Relaxed structures from a DFT study of Y on La's site next to interstitial H in La2O3 (P-3m1)

They can include metastable forms and reference structures, such as a clean host or a free molecule. Learned potentials proposed many of the starting structures, and made any amorphous part.

A periodic cell (HLa47O72Y, charge +1), relaxed in HSE06:
121
Lattice="0 13.5758 0 11.757 -6.7879 0 0 -6.7879 -12.2783" pbc="T T T"
O 11.721 -11.273 -11.441
O 5.857 -7.923 -11.363
O 9.783 -7.888 -11.374
O 7.846 -4.522 -11.388
O 1.963 -1.159 -11.352
O 5.874 -1.183 -11.371
O 3.928 2.172 -11.419
O 0.019 2.325 -11.354
O 7.818 2.257 -11.377
O 3.826 -4.622 -11.341
O 9.843 -1.131 -11.337
O 2.159 5.882 -11.136
Y 1.791 -5.476 -10.851
La 5.906 -5.638 -10.751
La 3.978 4.359 -10.751
La 7.841 -9.05 -10.72
La 11.727 -9.034 -10.73
La 9.821 -5.621 -10.724
La 3.911 -2.332 -10.719
La 7.87 -2.263 -10.718
La 1.941 1.112 -10.721
La 5.896 1.07 -10.727
La 9.797 1.147 -10.723
La 0.096 4.611 -10.68
H 3.4 -6.989 -9.887
O 1.914 -3.592 -9.308
O 0.078 6.941 -9.29
O 9.788 -10.179 -9.234
O 7.806 -6.789 -9.187
O 5.84 -3.446 -9.216
O 9.773 -3.392 -9.178
O 0.006 0.032 -9.215
O 3.923 -0.003 -9.156
O 7.82 -0.019 -9.202
O 2.009 3.389 -9.241
O 5.841 3.379 -9.216
O 3.974 -6.785 -9.128
La 9.813 -7.929 -7.692
La 3.902 -4.505 -7.66
La 7.809 -4.548 -7.69
La 11.723 -4.521 -7.69
La 9.736 -1.152 -7.684
La 1.957 -1.077 -7.677
La 5.848 -1.121 -7.674
La 7.858 2.244 -7.674
La 3.926 2.259 -7.668
La 1.94 5.643 -7.651
La 0.034 9.022 -7.722
La 5.929 5.615 -7.65
O 0.031 -2.262 -7.075
O 11.739 -2.238 -7.071
O 5.837 -5.69 -7.03
O 9.783 -5.664 -7.036
O 3.885 -2.271 -7.038
O 7.798 -2.273 -7.026
O 5.895 1.136 -7.006
O 9.805 1.11 -7.047
O 1.941 1.157 -7.024
O 3.919 4.536 -7.023
O 7.859 4.503 -7.021
O 1.984 7.887 -6.993
O 9.819 -7.926 -5.266
O 7.814 -4.539 -5.251
O 1.968 -1.103 -5.256
O 9.765 -1.143 -5.259
O 0.008 9.049 -5.258
O 3.916 -4.519 -5.215
O 11.731 -4.51 -5.25
O 5.847 -1.124 -5.22
O 3.924 2.253 -5.22
O 7.866 2.257 -5.215
O 1.945 5.63 -5.242
O 5.899 5.632 -5.233
La 5.872 -5.678 -4.582
La 9.776 -5.671 -4.592
La 0.022 -2.266 -4.596
La 3.895 -2.269 -4.568
La 7.81 -2.277 -4.577
La 11.729 -2.251 -4.583
La 5.901 1.144 -4.57
La 9.832 1.115 -4.593
La 1.933 1.153 -4.581
La 3.918 4.519 -4.574
La 7.869 4.532 -4.562
La 1.943 7.904 -4.573
O 9.776 -3.39 -3.065
O 0.014 0.006 -3.059
O 11.735 -0.01 -3.118
O 1.944 3.387 -3.057
O 3.912 6.754 -3.06
O 7.865 6.766 -3.095
O 1.942 10.203 -3.071
O 5.878 -3.398 -3.046
O 3.865 -0.005 -2.971
O 7.83 -0.004 -3.034
O 5.902 3.392 -3.044
O 9.876 3.449 -3.021
La 11.71 -4.496 -1.589
La 3.922 9.001 -1.573
La 7.825 -4.528 -1.542
La 2.019 -1.066 -1.509
La 5.875 -1.139 -1.528
La 9.778 -1.102 -1.544
La 3.892 2.232 -1.524
La 7.849 2.269 -1.55
La 1.959 5.636 -1.535
La 5.888 5.613 -1.537
La 9.845 5.659 -1.521
La 0.019 9.113 -1.519
O 9.78 -5.661 -0.887
O 3.906 -2.317 -0.865
O 7.83 -2.26 -0.871
O 11.738 -2.231 -0.895
O 5.883 1.141 -0.876
O 9.826 1.164 -0.885
O 3.915 4.482 -0.861
O 7.875 4.532 -0.876
O 1.937 7.902 -0.898
O 5.887 7.876 -0.904
O 1.887 1.174 -0.841
O 0.11 11.388 -0.785

A periodic cell (HLa47O72Y, charge +1), relaxed in DD-r2SCAN (22.5% exact exchange):
121
Lattice="0 13.59 0 11.7693 -6.795 0 0 -6.795 -12.2225" pbc="T T T"
O 11.736 -11.287 -11.39
O 3.932 2.181 -11.37
O 5.859 -7.927 -11.308
O 9.794 -7.897 -11.326
O 3.827 -4.631 -11.283
O 7.855 -4.524 -11.34
O 1.964 -1.159 -11.303
O 5.88 -1.181 -11.323
O 9.852 -1.129 -11.287
O 0.02 2.324 -11.306
O 7.828 2.262 -11.329
O 2.156 5.887 -11.102
Y 1.791 -5.486 -10.804
La 7.848 -9.057 -10.672
La 11.74 -9.044 -10.681
La 5.915 -5.639 -10.702
La 9.83 -5.628 -10.676
La 3.915 -2.33 -10.67
La 7.876 -2.263 -10.671
La 1.946 1.113 -10.674
La 5.901 1.075 -10.68
La 9.806 1.151 -10.676
La 3.978 4.368 -10.703
La 0.091 4.611 -10.633
H 3.424 -6.977 -9.868
O 1.916 -3.585 -9.265
O 0.092 6.946 -9.252
O 9.8 -10.189 -9.197
O 7.821 -6.792 -9.156
O 5.856 -3.439 -9.181
O 0.004 0.028 -9.179
O 7.831 -0.014 -9.168
O 2.008 3.394 -9.204
O 5.856 3.381 -9.18
O 3.975 -6.788 -9.096
O 9.792 -3.392 -9.149
O 3.926 -0.003 -9.132
La 9.824 -7.933 -7.671
La 7.82 -4.548 -7.667
La 11.739 -4.523 -7.669
La 1.958 -1.083 -7.66
La 5.859 -1.123 -7.654
La 9.752 -1.148 -7.663
La 7.864 2.248 -7.653
La 0.033 9.036 -7.693
La 3.905 -4.506 -7.639
La 3.929 2.263 -7.647
La 5.936 5.624 -7.63
La 1.941 5.656 -7.636
O 11.754 -2.239 -7.05
O 5.843 -5.693 -7.014
O 9.795 -5.666 -7.016
O 0.029 -2.262 -7.05
O 3.892 -2.27 -7.02
O 7.813 -2.271 -7.007
O 5.899 1.137 -6.987
O 9.816 1.114 -7.026
O 1.944 1.156 -7.008
O 3.924 4.545 -7.009
O 7.868 4.511 -7.002
O 1.988 7.9 -6.969
O 9.828 -7.931 -5.244
O 3.921 -4.521 -5.193
O 7.823 -4.541 -5.231
O 11.747 -4.513 -5.228
O 1.97 -1.104 -5.238
O 5.856 -1.125 -5.203
O 9.78 -1.14 -5.237
O 3.926 2.259 -5.205
O 7.871 2.262 -5.197
O 1.948 5.639 -5.221
O 5.906 5.641 -5.214
O 0.008 9.06 -5.233
La 5.879 -5.682 -4.564
La 9.788 -5.673 -4.573
La 0.022 -2.264 -4.576
La 7.822 -2.275 -4.559
La 11.745 -2.252 -4.566
La 5.903 1.145 -4.551
La 9.839 1.122 -4.572
La 1.938 1.153 -4.564
La 3.923 4.526 -4.557
La 1.947 7.914 -4.552
La 3.901 -2.267 -4.549
La 7.877 4.537 -4.544
O 9.784 -3.391 -3.06
O 0.014 0.003 -3.052
O 11.752 -0.005 -3.099
O 3.918 6.762 -3.054
O 7.871 6.778 -3.083
O 1.947 10.217 -3.059
O 5.884 -3.398 -3.039
O 3.876 -0.001 -2.976
O 7.838 -0.002 -3.031
O 1.951 3.393 -3.05
O 5.901 3.397 -3.039
O 9.876 3.446 -3.02
La 11.724 -4.5 -1.594
La 7.858 2.273 -1.556
La 3.926 9.015 -1.58
La 7.833 -4.531 -1.549
La 2.016 -1.068 -1.508
La 5.881 -1.138 -1.533
La 9.79 -1.104 -1.549
La 3.896 2.238 -1.528
La 1.96 5.643 -1.541
La 5.892 5.623 -1.544
La 9.852 5.668 -1.526
La 0.019 9.117 -1.526
O 9.791 -5.665 -0.894
O 3.912 -2.315 -0.872
O 7.836 -2.259 -0.878
O 11.75 -2.236 -0.902
O 5.889 1.145 -0.883
O 9.834 1.164 -0.892
O 3.919 4.487 -0.865
O 7.882 4.539 -0.885
O 1.942 7.911 -0.904
O 5.891 7.889 -0.911
O 1.889 1.177 -0.847
O 0.104 11.396 -0.794

A periodic cell (HLa47O72Y, charge +1), relaxed in r2SCAN:
121
Lattice="0 13.632 0 11.8057 -6.816 0 0 -6.816 -12.2535" pbc="T T T"
O 11.772 -11.32 -11.42
O 9.824 -7.921 -11.354
O 7.879 -4.538 -11.369
O 5.898 -1.185 -11.352
O 3.944 2.184 -11.4
O 7.853 2.269 -11.359
O 5.878 -7.952 -11.338
O 3.84 -4.642 -11.316
O 1.971 -1.162 -11.331
O 9.884 -1.133 -11.314
O 0.018 2.333 -11.335
O 2.167 5.906 -11.125
Y 1.798 -5.501 -10.83
La 7.873 -9.086 -10.698
La 11.776 -9.071 -10.706
La 5.931 -5.657 -10.729
La 9.861 -5.645 -10.701
La 3.927 -2.338 -10.695
La 7.901 -2.271 -10.696
La 1.95 1.118 -10.7
La 5.921 1.078 -10.705
La 9.837 1.155 -10.701
La 3.992 4.379 -10.729
La 0.094 4.626 -10.657
H 3.424 -7.007 -9.893
O 1.922 -3.597 -9.288
O 0.092 6.972 -9.276
O 9.83 -10.221 -9.222
O 7.845 -6.813 -9.178
O 5.873 -3.451 -9.205
O 9.82 -3.404 -9.17
O 0.003 0.03 -9.204
O 3.94 -0.001 -9.151
O 7.854 -0.013 -9.191
O 2.015 3.401 -9.23
O 5.874 3.39 -9.204
O 3.985 -6.805 -9.118
La 9.853 -7.957 -7.692
La 7.844 -4.563 -7.689
La 3.916 -4.521 -7.66
La 11.775 -4.537 -7.691
La 9.782 -1.152 -7.685
La 1.965 -1.086 -7.681
La 5.876 -1.126 -7.675
La 3.942 2.268 -7.667
La 7.888 2.255 -7.674
La 5.953 5.641 -7.652
La 1.949 5.674 -7.657
La 0.034 9.064 -7.715
O 0.03 -2.268 -7.069
O 11.79 -2.245 -7.069
O 5.861 -5.711 -7.031
O 9.825 -5.684 -7.033
O 3.904 -2.278 -7.037
O 7.836 -2.278 -7.025
O 5.919 1.141 -7.003
O 9.846 1.117 -7.043
O 1.949 1.16 -7.025
O 7.891 4.525 -7.02
O 3.936 4.557 -7.026
O 1.993 7.924 -6.984
O 9.859 -7.956 -5.258
O 1.977 -1.107 -5.252
O 9.809 -1.144 -5.252
O 7.847 -4.555 -5.245
O 3.933 -4.536 -5.205
O 11.782 -4.527 -5.241
O 5.873 -1.128 -5.215
O 3.939 2.264 -5.216
O 7.896 2.269 -5.208
O 1.955 5.657 -5.235
O 5.924 5.658 -5.228
O 0.008 9.089 -5.246
La 5.897 -5.7 -4.574
La 9.817 -5.691 -4.583
La 0.023 -2.27 -4.586
La 3.913 -2.275 -4.559
La 7.846 -2.282 -4.569
La 11.781 -2.258 -4.576
La 5.923 1.149 -4.56
La 9.871 1.125 -4.582
La 1.943 1.156 -4.574
La 3.935 4.54 -4.567
La 7.902 4.552 -4.554
La 1.952 7.939 -4.561
O 9.814 -3.4 -3.067
O 0.015 0.002 -3.061
O 11.787 -0.007 -3.112
O 1.956 3.404 -3.057
O 3.93 6.781 -3.061
O 7.896 6.798 -3.093
O 1.952 10.251 -3.068
O 5.902 -3.409 -3.047
O 3.886 -0.002 -2.98
O 7.863 -0.003 -3.039
O 5.921 3.408 -3.046
O 9.91 3.46 -3.024
La 7.858 -4.545 -1.555
La 11.76 -4.513 -1.6
La 9.819 -1.107 -1.555
La 7.883 2.281 -1.562
La 3.939 9.042 -1.586
La 2.025 -1.071 -1.514
La 5.899 -1.141 -1.54
La 3.908 2.245 -1.535
La 5.911 5.64 -1.55
La 1.967 5.66 -1.547
La 9.884 5.684 -1.531
La 0.019 9.148 -1.532
O 9.822 -5.683 -0.896
O 3.924 -2.325 -0.874
O 7.86 -2.266 -0.88
O 11.787 -2.241 -0.904
O 5.907 1.148 -0.886
O 9.865 1.168 -0.895
O 3.931 4.502 -0.868
O 7.907 4.553 -0.886
O 1.946 7.936 -0.908
O 5.911 7.912 -0.914
O 1.894 1.181 -0.849
O 0.107 11.434 -0.794

A periodic cell (HLa95O144Y, charge +1), relaxed in r2SCAN:
241
Lattice="-11.8057 0 -12.2535 11.8057 0 -12.2535 -11.8057 -13.632 0" pbc="T T T"
O -3.934 -4.543 -23.611
Y -10.006 -12.312 -23.083
La -5.901 -5.688 -22.955
La -7.879 -9.135 -22.948
O -11.733 -13.484 -21.514
O -9.895 -10.409 -21.538
O -7.88 -6.808 -21.433
O -3.954 -6.816 -21.441
O -5.909 -3.418 -21.437
O -1.982 -3.397 -21.421
La -11.781 -11.389 -19.963
La -7.892 -11.332 -19.925
La -9.856 -7.909 -19.938
La -5.915 -7.942 -19.948
La -0.016 -4.551 -19.941
La -7.871 -4.542 -19.936
La -3.946 -4.542 -19.937
La -2.013 -1.142 -19.935
La 1.948 -1.147 -19.906
O -13.773 -12.505 -19.289
O -5.941 -12.523 -19.303
O -11.79 -9.096 -19.303
O -7.903 -9.086 -19.311
O -3.953 -9.096 -19.295
O -9.846 -5.675 -19.272
O -5.908 -5.685 -19.27
O -1.974 -5.683 -19.282
O -3.954 -2.268 -19.265
O -0.009 -2.253 -19.319
O -9.812 -12.525 -19.243
O -15.738 -11.362 -17.483
O -11.798 -11.372 -17.486
O -3.958 -11.371 -17.506
O -7.872 -11.344 -17.487
O -5.921 -7.959 -17.498
O -1.982 -7.956 -17.498
O -9.844 -7.941 -17.5
O -7.875 -4.548 -17.472
O -3.943 -4.542 -17.482
O -0.01 -4.534 -17.502
O 1.956 -1.159 -17.484
O -5.924 -1.127 -17.465
O -1.983 -1.141 -17.497
La -17.7 -12.485 -16.821
La -13.764 -12.498 -16.836
La -9.836 -12.506 -16.815
La -5.919 -12.506 -16.83
La -11.8 -9.101 -16.838
La -7.887 -9.083 -16.826
La -3.949 -9.095 -16.839
La -9.855 -5.676 -16.819
La -5.902 -5.689 -16.829
La -1.974 -5.681 -16.83
La 1.955 -5.677 -16.822
La -7.882 -2.283 -16.822
La -3.951 -2.27 -16.816
La -0.019 -2.272 -16.822
La 3.938 -2.273 -16.819
O -17.706 -10.225 -15.311
O -13.774 -10.228 -15.32
O -9.844 -10.212 -15.327
O -5.908 -10.229 -15.318
O -1.989 -10.229 -15.325
O -11.808 -6.81 -15.332
O -7.883 -6.82 -15.309
O -3.937 -6.828 -15.332
O -0.005 -6.802 -15.343
O -9.851 -3.387 -15.317
O -5.91 -3.401 -15.303
O -1.972 -3.395 -15.32
O 1.958 -3.418 -15.313
O -3.951 -0.003 -15.304
O -0.014 -0.016 -15.329
O 3.938 -0.009 -15.348
O 7.877 -0.005 -15.329
O -7.919 0.001 -15.233
La -0.043 -11.332 -13.856
La -19.705 -11.379 -13.79
La -15.734 -11.352 -13.82
La -11.811 -11.356 -13.813
La -7.873 -11.362 -13.81
La -3.949 -11.368 -13.815
La -9.848 -7.953 -13.808
La -5.907 -7.97 -13.814
La 1.974 -7.962 -13.803
La -13.77 -7.932 -13.804
La -1.989 -7.941 -13.819
La -7.868 -4.583 -13.835
La 3.94 -4.555 -13.81
La -11.788 -4.487 -13.778
La -3.94 -4.539 -13.81
La 0.003 -4.546 -13.809
La -9.782 -1.07 -13.768
La -5.908 -1.138 -13.795
La -1.97 -1.134 -13.807
La 1.967 -1.146 -13.808
La 5.919 -1.149 -13.805
O -9.842 -12.501 -13.163
O -5.914 -12.508 -13.155
O -1.981 -12.502 -13.153
O -7.88 -9.095 -13.15
O -0.014 -9.061 -13.167
O -5.89 -5.698 -13.162
O -1.972 -5.672 -13.156
O 5.915 -5.689 -13.151
O 3.94 -2.278 -13.158
O -21.714 -12.451 -13.099
O -17.713 -12.483 -13.136
O -13.773 -12.495 -13.149
O -15.734 -9.081 -13.144
O -11.814 -9.087 -13.146
O -3.939 -9.097 -13.15
O -13.747 -5.654 -13.139
O -9.858 -5.678 -13.15
O 1.969 -5.694 -13.147
O -7.882 -2.314 -13.119
O -3.947 -2.264 -13.138
O -0.001 -2.272 -13.146
O 7.904 -2.263 -13.139
O -11.696 -2.198 -13.042
O -15.737 -11.353 -11.364
O -11.804 -11.358 -11.363
O -7.875 -11.367 -11.362
O -3.95 -11.368 -11.362
O -0.035 -11.324 -11.42
O -9.844 -7.956 -11.357
O -5.907 -7.973 -11.363
O -13.773 -7.93 -11.351
O -1.985 -7.941 -11.364
O -7.859 -4.623 -11.39
O 3.94 -4.551 -11.37
O -3.938 -4.541 -11.362
O 0.004 -4.546 -11.36
O -1.967 -1.136 -11.355
O 1.973 -1.138 -11.36
O 5.912 -1.147 -11.359
O -19.774 -11.45 -11.308
O -17.726 -7.97 -11.349
O 1.971 -7.974 -11.337
O -11.793 -4.481 -11.326
O -5.922 -1.134 -11.336
O 9.883 -1.137 -11.318
O -9.642 -0.905 -11.109
La -17.684 -12.468 -10.73
La -13.764 -12.494 -10.7
La -9.842 -12.498 -10.703
La -5.91 -12.506 -10.7
La -1.975 -12.483 -10.698
La -15.734 -9.074 -10.7
La -11.812 -9.087 -10.698
La -7.878 -9.099 -10.697
La -3.938 -9.102 -10.7
La -0.028 -9.069 -10.709
La -13.757 -5.651 -10.696
La -9.857 -5.695 -10.691
La -5.876 -5.723 -10.699
La -1.967 -5.672 -10.703
La 1.974 -5.685 -10.702
La -7.811 -2.433 -10.723
La -3.928 -2.27 -10.695
La 0.007 -2.274 -10.702
La 3.942 -2.282 -10.704
La 7.89 -2.27 -10.694
La -11.72 -2.194 -10.65
H -8.395 -0.194 -9.886
O -11.809 -13.624 -9.196
O -17.735 -10.253 -9.216
O -13.776 -10.22 -9.2
O -9.837 -10.219 -9.191
O -5.91 -10.23 -9.183
O -1.976 -10.223 -9.218
O -11.801 -6.792 -9.2
O -7.864 -6.823 -9.165
O -3.947 -6.809 -9.191
O 0.003 -6.819 -9.195
O -9.791 -3.418 -9.221
O -5.923 -3.422 -9.208
O -1.966 -3.415 -9.19
O 1.977 -3.415 -9.197
O -3.944 -0.005 -9.188
O 3.941 -0.005 -9.182
O 7.87 -0.009 -9.185
O -19.627 -13.623 -9.12
La -15.759 -11.372 -7.693
La -11.811 -11.353 -7.685
La -7.869 -11.359 -7.678
La -3.937 -11.361 -7.682
La -13.788 -7.955 -7.689
La -9.831 -7.952 -7.677
La -5.905 -7.956 -7.671
La -1.962 -7.964 -7.686
La -7.866 -4.559 -7.661
La -3.916 -4.565 -7.668
La -0.003 -4.532 -7.686
La -5.851 -1.175 -7.651
La -1.95 -1.133 -7.686
La 1.976 -1.129 -7.688
La 5.887 -1.132 -7.676
O -13.784 -12.491 -7.031
O -9.846 -12.486 -7.027
O -5.9 -12.495 -7.014
O -11.811 -9.078 -7.029
O -7.869 -9.092 -7.009
O -3.932 -9.09 -7.022
O -9.844 -5.673 -7.018
O -5.889 -5.676 -7.002
O -1.959 -5.692 -7.021
O -7.867 -2.261 -7.026
O -3.915 -2.289 -7.015
O 0.011 -2.264 -7.033
O 3.932 -2.278 -7.016
O -11.819 -11.353 -5.227
O -7.871 -11.369 -5.22
O -9.838 -7.951 -5.23
O -5.897 -7.951 -5.221
O -1.957 -7.959 -5.242
O -7.864 -4.548 -5.213
O -3.908 -4.545 -5.204
O -0.002 -4.533 -5.24
O -5.881 -1.154 -5.231
O -1.957 -1.13 -5.241
O 1.981 -1.122 -5.242
La -13.794 -12.497 -4.583
La -9.852 -12.488 -4.582
La -11.813 -9.072 -4.584
La -7.868 -9.09 -4.563
La -3.926 -9.087 -4.57
La -5.884 -5.68 -4.557
La -1.942 -5.696 -4.564
La 0.018 -2.26 -4.568
La -3.91 -2.268 -4.55
O -9.837 -10.226 -3.053
O -3.91 -6.818 -3.056
O 0.022 -0.009 -3.051
O -7.868 -6.843 -3.039
O -5.88 -3.408 -3.047
O -1.896 -3.353 -3.013
La -5.908 -7.966 -1.547
La -3.926 -4.541 -1.544
La -1.922 -1.136 -1.526
O -7.871 -9.126 -0.863
